First-principles data

Within DFT (r2SCAN), orthorhombic Ti3CN in Imm2, no. 44 is found to have a formation energy of -1.29 eV/atom. defect chalcopyrite zinc thiogallate in I-4, no. 82 was studied in hybrid DFT (HSE06), where its calculated least direct gap equals 3.60 eV. K3U4O13 in Cmcm was studied in r2SCAN+U, where its magnetic moment equals 0.05 μB/atom. LiEuSb in P-6m2 was studied in DFT (r2SCAN), where its volume equals 27.1 Å³/atom. FeSeI in I212121 was studied in DFT (r2SCAN), where its magnetic moment equals 0.00 μB/atom. Within r2SCAN+rVV10, rhombohedral TlGeTe3 in R-3, no. 148 is found to have a shear modulus of 9 GPa and a Young's modulus of 24 GPa. monoclinic Tl4Mn3Se5 in Cm, no. 8 was studied in r2SCAN+rVV10, where its magnetic moment equals 0.00 μB/atom. Within hybrid DFT (HSE06), hexagonal K2ThF6 in P-62m, no. 189 is found to have a calculated band gap of 8.87 eV. Within r2SCAN+rVV10, YAg3Cl6 in R-3 is found to have a volume of 24.6 Å³/atom. Within r2SCAN+U, orthorhombic ZnAlCrO4 in Imma, no. 74 is found to have a formation energy of -2.62 eV/atom. monoclinic Ag2PdCl4 (silver tetrachloropalladate) in C2/m, no. 12 was studied in HSE06 with spin-orbit coupling, where its calculated band gap equals 1.99 eV. hexagonal K7AsTe2 in P6_3/mmc, no. 194 was studied in DFT (PBE), where its calculated least direct gap equals 0.61 eV. hexagonal LaHg2 in P6/mmm, no. 191 was studied in DFT (r2SCAN), where its formation energy equals -0.58 eV/atom. rhombohedral CoNbI6 in R3, no. 146 was studied in r2SCAN+U+rVV10 (remark: the magnetic order is undecided), where its largest atomic moment equals 2.59 μB, its magnetisation equals 0.00 T and its lead of parallel spins over the best other order equals -1 meV per magnetic atom. monoclinic La2BrCl2 in C2/m, no. 12 was studied in DFT (r2SCAN), where its volume equals 34.0 Å³/atom. Within r2SCAN+rVV10, monoclinic AuI2Cl in Cm, no. 8 is found to have a formation energy of -0.12 eV/atom.